Calculated properties

According to r2SCAN meta-GGA, the substitutional-interstitial Mn-F pair (Mn on the Cu site) in Al2Cu (I4/mcm) (θ phase structure, 96-site supercell) has a Mn–F separation in the most stable configuration found of 3.31 Å.